Calculated properties

first transition state in the aqueous cleavage of the In-O bond of In(OH)2(H2O)-OIn(OH)2(H2O) (a cluster model of In2O3) by acetic acid, 3 further explicit waters, etchant at 1 mol/L, a path on which the metal first binds the new group; at this point: In-O forms / B3LYP-D4/C-PCM / In-O distance (bond to the leaving group): 2.138 Å / magnitude of the imaginary frequency: 55 cm-1 / In-O distance (forming bond): 2.816 Å / angle between the forming bond and the bond to the leaving group: 62 degrees
2nd TS of In-O scission in In$_2$O$_3$ wet etching (etchant NH$_3$, water solvent, cluster model In(OH)$_2$(H$_2$O)-OIn(OH)$_2$(H$_2$O)), 3 further explicit waters, etchant at 1 mol/L, a path on which the metal first binds the new group; at this point: In-O breaks / B3LYP-D4/C-PCM / In-O distance (bond to the leaving group): 2.953 Å / magnitude of the imaginary frequency: 111 cm-1
third transition state in the aqueous cleavage of the In-O bond of In(OH)2(H2O)-OZn(OH)(H2O)2 (a cluster model of an oxide of In, Ga, Zn or Sn, such as IGZO or ITO) by HF, 3 further explicit waters, etchant at 1 mol/L, a path on which the metal first binds the new group; at this point: In-O breaks / B3LYP-D4/C-PCM / In-O distance (bond to the leaving group): 3.240 Å / magnitude of the imaginary frequency: 93 cm-1
second intermediate in the aqueous cleavage of the In-O bond of [In(OH)3-OSi(OH)3]⁻ (a cluster model of a silicate of In) by HCl, 3 further explicit waters, etchant at 1 mol/L, its parts already together, a path on which the metal first binds the new group; at this point: with the bond whole and a new group other than water on the metal / B3LYP-D4/C-PCM / In-O distance (bond to the leaving group): 2.426 Å / In-Cl distance (new bond): 2.507 Å / angle between the new bond and the bond to the leaving group: 177 degrees
gaseous In(OAc)3, name: tris(acetato)indium / ωB97X-D3(BJ) / In-O distance (center to ligand): 2.189 Å / smallest O-In-O angle: 60 degrees / largest O-In-O angle: 152 degrees
gaseous In(OtBu)3 / PBE0-D3(BJ) / In-O distance (centre to ligand): 1.980 Å / intrinsic atomic orbital charge on the central In: 1.28 e / Bader charge on the central In: 1.81 e
2nd TS of In-O scission in In$_2$O$_3$ wet etching (etchant H$_2$SO$_4$, water solvent, cluster model In(OH)$_2$(H$_2$O)-OIn(OH)$_2$(H$_2$O)), 3 further explicit waters, etchant at 1 mol/L, its parts already together, a path on which the metal first binds the new group; at this point: 2 H transfers / B3LYP-D4/C-PCM / In-O distance (bond to the leaving group): 2.345 Å / magnitude of the imaginary frequency: 795 cm-1